DFT results

## Sr single atom on pristine 1H-phase MoSe2 monolayer, free-standing
r2SCAN+rVV10 results
remark: this method missed its lab check
binding energy (at its deepest site, against the free atom, positive if bound): 1.46 eV
energy relative to the free atom (at the transition state for passing through): 3.86 eV
energy relative to bulk Sr (at its deepest site): 0.52 eV
energy relative to bulk Sr (at the transition state for passing through): 5.84 eV

## gaseous Ni(CO)2, name: dicarbonylnickel
CCSD(T)//ωB97X-D3(BJ) results
remark: not checked against measurements; a large triples correction
vertical ionization energy: 8.23 eV

## gaseous MoOCl(NMe2), name: chloro(dimethylamido)oxomolybdenum
ωB97M-V//ωB97X-D3(BJ) results
remark: not checked against measurements; a ground state's spin is unsure
vertical ionization energy: 7.90 eV
adiabatic ionization energy: 7.49 eV
vertical electron affinity: 1.21 eV
adiabatic electron affinity: 1.45 eV

## gaseous GaCl(NH3), name: amminechlorogallium
binary-encounter-Bethe (BEB) theory on Hartree-Fock orbitals with an ωB97M-V threshold results
remark: not checked against measurements
peak total electron-impact ionization cross section: 9.77 Å²
electron energy at the peak of the ionization cross section: 68 eV

## clean Mo(110) vs. SiOCH modelled as methylated a-SiO2 with 2.8 Si-CH3/nm² and 1.4 OH/nm², initial uptake of bis(ethylcyclopentadienyl)ruthenium after the inhibitor acetylacetone (enol) (100 Pa; a layer with a one-molecule gap in each cell wherever it stays), p_precursor = 10 Pa
transition-state theory on r2SCAN+rVV10 (no better than guessing on published processes) results
remark: this method missed its lab check on sticking probabilities; first steps on ideal surfaces, not a film's selectivity; one patch of a glass that a learned potential made; the limits are for a further step that takes 1 s or no time; the slab may have a lower form; this approach missed its lab check on selectivity; uptake on Mo(110) may be too high; uptake on SiOCH may be too high
lower limit of log10 of the uptake rate on Mo(110) over that on SiOCH (150 °C): 7.1
upper limit of log10 of the uptake rate on Mo(110) over that on SiOCH (150 °C): 11.0

## MoOBr2 on Mo(110)
r2SCAN+rVV10//rev-vdW-DF2 results
remark: the same calculation in rev-vdW-DF2 missed its lab check; some starts fell apart, so it may be short-lived
adsorption energy (negative if bound): -5.54 eV
formation energy (against Mo(s), HBr(g), H2O(g) and H2(g)): -4.75 eV

## gaseous Co(acac)(cod), acac: acetylacetonato, cod: 1,5-cyclooctadiene
PBE0-D3(BJ) results
remark: a ground state's spin is unsure
shortest Co-O distance (centre to ligand): 1.951 Å
longest Co-O distance (centre to ligand): 1.996 Å
shortest Co-C distance (centre to ligand): 2.037 Å
longest Co-C distance (centre to ligand): 2.216 Å
intrinsic atomic orbital charge on the central Co: 1.05 e
Bader charge on the central Co: 0.95 e

## hydroxyl-terminated bixbyite In2O3(111) with 3.4 bridging OH groups per square nanometer, band of the O-H stretch of OH bonded to Hf and In (one mode per cell) at the reacting site after the step O-H* + HfCl4 → O-HfCl3* + HCl, slab model with a cell area of 1.8 nm²
r2SCAN+rVV10 results
remark: such values missed their lab check in r2SCAN+rVV10; the product may have lower forms
harmonic wavenumber: 3760 cm-1
anharmonic wavenumber (Morse estimate): 3573 cm-1
harmonic wavenumber with D in place of H: 2736 cm-1

## an antiparallel bilayer of SnS2 midway between AbC AcB and AbC BaC stacking, under a vertical pressure of 8 GPa, sites lettered from the bottom, anions in capitals
r2SCAN+rVV10 results
remark: not checked against measurements
energy (enthalpy) relative to AbC AcB stacking: 84.48 meV per unit cell
interlayer spacing between the facing atomic planes: 2.525 Å

## IGZO (ZnInGaO4) (space group R3m), Li dopant on a Zn site, ordered structure, charge state -1, phonon-carrier scattering neglected, defect concentration 1×10²⁰ cm⁻³, directionally averaged
PBEsol (partly with r2SCAN force constants) + T-matrix and Boltzmann transport results
remark: the same calculation in r2SCAN missed its lab check on dopants that give free carriers; the defect's scattering is probably a little low; the real, disordered material conducts heat much less well
lattice thermal conductivity at 300 K (free paths limited by boundaries to 20 nm): 4.94 W/(m K)
lattice thermal conductivity at 300 K (free paths limited by boundaries to 100 nm): 8.59 W/(m K)
lattice thermal conductivity at 300 K (free paths limited by boundaries to 1000 nm): 14.7 W/(m K)

## polar orthorhombic (Pca21) Hf0.5Zr0.5O2 with Ca on 3.12% of the cation sites and compensating vacancies on 1.56% of the O sites, (001) film at +1% biaxial strain, one quasi-random Zr16Hf15CaO63 cell, uniform polarization reversal through the tetragonal structure
LDA results
remark: the same calculation in r2SCAN+rVV10 missed its lab check; the tetragonal structure is no minimum here, so the path may pass by others; real films switch at far lower fields
intrinsic coercive field from the path's steepest slope (forward): 10.5 MV/cm
intrinsic coercive field from the path's steepest slope (backward): 9.0 MV/cm

## a parallel bilayer of H-MoTe2 in AbA AbA stacking, at -1% biaxial strain, sites lettered from the bottom, anions in capitals
LDA results
remark: not checked against measurements
energy relative to AbA BcB stacking: 84.58 meV per unit cell
interlayer spacing between the facing atomic planes: 4.209 Å

## amorphous SiO2 surface with an OH density of 4.1 nm⁻², reaction O-H* + MoO2Cl2 → O-MoO2Cl* + HCl at a full inhibitor layer of butyltrihydroxysilane (bound by Si(nBu)(OH)3 + H* → SiC4H11O2* + H2O; 2.8 per nm²), less one molecule per cell,, 1.45 nm² periodic slab model
r2SCAN+rVV10 results
remark: not checked against measurements; one patch of a glass that a learned potential made; the slab has a lower form
transition-state energy (relative to the separated reactants): -0.57 eV
activation barrier (from the adsorbed state): 0.48 eV
reaction energy (from the separated reactants to the adsorbed products): -0.99 eV
reaction energy (from the separated reactants to the separated products): -0.53 eV

## amorphous In-Ga oxide (In:Ga = 2:1), In atom (bonded to 5 O; 3.39 Å from the defect) at an O vacancy (charge 0; the missing O was bonded to 2 In and 1 Ga; nearest metals In at 1.7 Å, In at 1.7 Å, Ga at 2.6 Å, Ga at 3.1 Å and Ga at 3.3 Å)
r2SCAN results
remark: such values missed their lab check, which had only other elements; a learned potential made the glass; it may ionize in a larger cell
quadrupole coupling C_Q of ¹¹⁵In: 303 MHz
field-gradient asymmetry η: 0.15

## Cu(111) (clean surface), reaction HfCp(NMe2)3 → Hf(C5H5)(NMe2)2* + NMe2* (HfCp(NMe2)3 = (cyclopentadienyl)tris(dimethylamido)hafnium) at a full inhibitor layer of 3-hexyne (bound by hexyne → C6H9* + ½ H2; 2.7 per nm²), 1.48 nm² periodic slab model
optB88-vdW//r2SCAN+rVV10 results
remark: not checked against measurements; from a constrained structure, not a true saddle
transition-state energy (relative to the separated reactants): 1.80 eV
activation barrier (from the adsorbed state): 2.88 eV
shift of the transition-state energy by the inhibitor (inhibited less uninhibited surface, each at its best site): 2.20 eV

## gas-phase dissociative ionization e⁻ + Sn(iPr) → Sn + iPr⁺ + 2 e⁻
B2GP-PLYP-D3(BJ)//ωB97X-D3(BJ) results
remark: not checked against measurements; an atom's spin-orbit lowering may be too small
thermochemical threshold energy at 0 K: 9.22 eV

## hcp/hcp Re/Ru (0001) heterointerface, listed bottom to top, strain ≤ 1%, close-packed rows parallel
PBEsol + Landauer transport results
remark: the same calculation in r2SCAN missed its lab check; an idealized interface; may not be converged
specific resistance: 0.411 fΩ m²
mean electron reflection probability (incident from the lower Re): 39.0 %
mean electron reflection probability (incident from the upper Ru): 40.9 %
Landauer conductance per area: 0.9718 ×10¹⁵ S/m²

## niobium disilicide (NbSi2) (space group P6222), randomly located oxygen interstitial defects (O_i), concentration of 3.2 per 100 host sites, no thermal vibrations, isotropic average
PBEsol + Kubo-Greenwood results
remark: not checked against measurements
residual resistivity: 113 μΩ cm
residual resistivity per defect concentration: 36 μΩ cm per % of sites

## elementary step CH3C(O)CHCCHC* + * → CH2C(O)CHCCHC* + H* on Ru(0001)
r2SCAN+rVV10//rev-vdW-DF2 results
remark: not checked against measurements
reaction energy (each species adsorbed separately): -0.41 eV

## gas-phase reaction InEt3 + H2S → InEt2(SH) + C2H6
ωB97M-V//PBE0-D3(BJ) results
remark: not checked against measurements; the barrier from the reactants' complex may be much higher
activation enthalpy at 298 K (one step, from separated reactants): 31.2 kJ/mol
Gibbs energy of activation at 298 K and 1 bar (one step, from separated reactants): 80 kJ/mol
Gibbs energy of activation at 500 K and 1 bar (one step, from separated reactants): 113 kJ/mol
Gibbs energy of activation at 700 K and 1 bar (one step, from separated reactants): 145 kJ/mol

## the gas-phase silylation SiH(CH3)3 + SiH4 → CH3SiH(CH3)SiH3 + CH4
transition-state theory with Eckart tunneling on ωB97M-V//ωB97X-D3(BJ) results
remark: not checked against measurements
log10 of the rate constant in cm³ molecule⁻¹ s⁻¹ (100 °C, high-pressure limit): -57.3
log10 of the rate constant in cm³ molecule⁻¹ s⁻¹ (200 °C, high-pressure limit): -47.9
log10 of the rate constant in cm³ molecule⁻¹ s⁻¹ (300 °C, high-pressure limit): -41.7
log10 of the rate constant in cm³ molecule⁻¹ s⁻¹ (400 °C, high-pressure limit): -37.3

## 3-layer stack of BN in Ab Ca Ab stacking, bottom-up stacking notation, uppercase anions, clamped-ion calculation in an external out-of-plane field D/ε0 (up is positive), top-minus-bottom vacuum potential difference with the external ramp removed
rev-vdW-DF2 results
remark: not checked against measurements
electrostatic potential step at 2 V/nm: 1257.1 mV

## OH-terminated amorphous Al2O3 (7.2 OH nm⁻²), surface O atom (bonded to H and 2 Al; donating an H bond to Br; 2.4 Å below the adsorbate-free surface's top heavy atom) beside reacted HBr (split into Br (with no bond to the surface) and H (on O)), at a coverage of 0.90/nm²
r2SCAN+rVV10 results
remark: one small patch, and a learned potential made the glass; the surface is metastable, as it has a lower form; other products may be lower
bond length O-H: 1.00 Å
shortest bond length O-Al: 1.78 Å
longest bond length O-Al: 1.80 Å
hydrogen-bond length from H to its acceptor (donated to Br): 2.17 Å

## HCHO adsorbate on a clean TiSi2(001) substrate (C54 phase), molecular adsorption, coverage 0.64 nm⁻²
optB88-vdW results
remark: the thin slab distorts; the surface is metastable, as it has a lower form
shortest bond from adsorbate O to surface Ti: 2.21 Å